Computed values

InAs (space group F-43m) doped with 5.6×10²⁰ cm⁻³ Mg occupying 3.12% of the In sublattice, ordered neutral dopants, r2SCAN+rVV10 lattice parameters of the pristine host, spin-orbit coupling neglected by TASK on r²SCAN geometries (remark: not checked against measurements) => Fermi level below the valence band edge (undoped host with as many holes in rigid bands) 0.188 eV, density of states at the Fermi level (undoped host with as many holes in rigid bands) 4.5e+21 per eV per cm³
heavily boron-doped 3C-SiC (F-43m, doping concentration 3.0×10²¹ cm⁻³, 6.25% C-site substitution), without spin-orbit coupling, periodic arrangement of neutral dopant atoms, undoped bulk r2SCAN cell dimensions by HSE06 on r²SCAN geometries (remark: not checked against measurements) => Fermi level below the valence band edge (undoped host with as many holes in jellium) 0.294 eV
SiC (polytype 4H, P63mc) with 7.6×10²⁰ cm⁻³ of B impurities at 1.56% occupancy of the Si sublattice, periodically repeated neutral dopants, h site coordinated by 4 C, r2SCAN lattice constants of the pristine host, site symmetry 3m, no SOC by r2SCAN (remark: not checked against measurements; another form is close in energy, and other methods may prefer it) => Fermi level below the valence band edge (undoped host with as many holes in rigid bands) 0.135 eV, density of states at the Fermi level (undoped host with as many holes in rigid bands) 8.5e+21 per eV per cm³
c-Ge (Fd-3m) containing 1.4×10²¹ Al atoms per cm³ on lattice sites (3.12 at.%), neutral dopants in a periodic supercell, undoped r2SCAN lattice parameters, without SOC, CBM taken at L by HSE06 on r²SCAN geometries (remark: not checked against measurements) => Fermi level below the valence band edge (undoped host with as many holes in rigid bands) 0.489 eV, density of states at the Fermi level (undoped host with as many holes in rigid bands) 4.7e+21 per eV per cm³
Si3Ge (P-4m2) with B on 2.08% of the Si sites (7.5×10²⁰ cm⁻³), ordered alloy, periodic array of neutral dopants, site beside 4 Si, at the undoped r2SCAN lattice, site symmetry -42m, no spin-orbit coupling by LAK on r²SCAN geometries (remark: not checked against measurements; another form is close in energy, and other methods may prefer it) => Fermi level below the valence band edge (undoped host with as many holes in jellium) 0.278 eV
InP (space group F-43m) doped with 6.1×10²⁰ cm⁻³ Si occupying 3.12% of the P sublattice, ordered neutral dopants, r2SCAN+rVV10 lattice parameters of the pristine host, spin-orbit coupling neglected by TASK on r²SCAN geometries (remark: not checked against measurements) => Fermi level below the valence band edge 0.160 eV, Fermi level below the conduction band edge 1.901 eV
Si3Ge (P-4m2) with In on 4.17% of the Si sites (1.5×10²¹ cm⁻³), ordered alloy, periodic array of neutral dopants, site beside 2 Si and 2 Ge, at the undoped r2SCAN lattice, site symmetry mm2, no spin-orbit coupling by r2SCAN (remark: not checked against measurements; another form is close in energy, and other methods may prefer it) => Fermi level below the valence band edge 0.379 eV, Fermi level below the conduction band edge 0.734 eV
SiGe (F-43m) with Ga on 6.25% of the Ge sites (1.5×10²¹ cm⁻³), ordered alloy, periodic array of neutral dopants, at the undoped r2SCAN lattice, no spin-orbit coupling by TASK on r²SCAN geometries (remark: not checked against measurements) => Fermi level below the valence band edge (undoped host with as many holes in jellium) 0.499 eV
Cd-substituted GaN (P63mc, Ga-site dopant fraction 2.08%, dopant density 9.2×10²⁰ cm⁻³), without spin-orbit coupling, periodic arrangement of neutral dopant atoms, undoped bulk r2SCAN cell dimensions by TASK on r²SCAN geometries (remark: not checked against measurements) => Fermi level below the valence band edge 0.077 eV, Fermi level below the conduction band edge 2.972 eV
2H-MoSe2 (P63/mmc) with As on 2.08% of the Se sites (6.7×10²⁰ cm⁻³), bulk layered crystal, periodic array of neutral dopants, at the undoped r2SCAN+rVV10 lattice, no spin-orbit coupling by r²SCAN on r²SCAN+rVV10 geometries (remark: not checked against measurements) => Fermi level below the valence band edge (undoped host with as many holes in rigid bands) 0.287 eV, density of states at the Fermi level (undoped host with as many holes in rigid bands) 3.8e+21 per eV per cm³
Al-substituted Si<sub>3</sub>Ge (P-4m2, 3.12% of Ge atoms replaced, dopant density 3.8×10²⁰ cm⁻³), chemically ordered alloy, periodic neutral impurities, r2SCAN lattice of the undoped host, spin-orbit coupling neglected by LAK on r²SCAN geometries (remark: not checked against measurements) => Fermi level below the valence band edge (undoped host with as many holes in rigid bands) 0.182 eV, density of states at the Fermi level (undoped host with as many holes in rigid bands) 3.4e+21 per eV per cm³
hexagonal 2H-MoSe<sub>2</sub> (P63/mmc) with Se sites 1.56% occupied by As (5.0×10²⁰ dopants/cm³), layered bulk, neutral dopants in a periodic supercell, undoped r2SCAN+rVV10 lattice parameters, without SOC by LAK on r²SCAN+rVV10 geometries (remark: not checked against measurements; the sampled k-points may miss some valleys) => Fermi level below the valence band edge 0.211 eV, Fermi level below the conduction band edge 1.233 eV
In-substituted Si<sub>3</sub>Ge (P-4m2, 6.25% of Ge atoms replaced, dopant density 7.5×10²⁰ cm⁻³), chemically ordered alloy, periodic neutral impurities, r2SCAN lattice of the undoped host, spin-orbit coupling neglected by LAK on r²SCAN geometries (remark: not checked against measurements) => Fermi level below the valence band edge (undoped host with as many holes in jellium) 0.278 eV
GaAs (space group F-43m) doped with 3.4×10²⁰ cm⁻³ Si occupying 1.56% of the As sublattice, without spin-orbit coupling, periodic arrangement of neutral dopant atoms, undoped bulk r2SCAN cell dimensions by LAK on r²SCAN geometries (remark: not checked against measurements) => Fermi level below the valence band edge (undoped host with as many holes in rigid bands) 0.141 eV, density of states at the Fermi level (undoped host with as many holes in rigid bands) 3.7e+21 per eV per cm³
F-43m InP with [Ge_P] = 1.2×10²¹ cm⁻³ (6.25% of P sites), ordered neutral dopants, r2SCAN+rVV10 lattice parameters of the pristine host, spin-orbit coupling neglected by LAK on r²SCAN geometries (remark: not checked against measurements) => Fermi level below the valence band edge (undoped host with as many holes in jellium) 0.256 eV
Si<sub>3</sub>Ge in the P-4m2 structure with 12.5% Al occupancy of the Ge sublattice (1.5×10²¹ cm⁻³), chemically ordered alloy, periodic neutral impurities, r2SCAN lattice of the undoped host, spin-orbit coupling neglected by r2SCAN (remark: not checked against measurements) => Fermi level below the valence band edge 0.394 eV, Fermi level below the conduction band edge 0.900 eV